Computed values

## Sr11Mg2Si10 (space group C2/m), Mg and Sr on each other's sites, charge: 0
r²SCAN results
E_f (close antisite pair): 1.11 eV

## Sr2GaNbO6 (space group I4/m), Ga antisite on the Nb site
r2SCAN with HSE06 band edges results
remark: further charges may be stable
full width at half maximum of the emission band at 300 K for electron capture at charge -1: 0.61 eV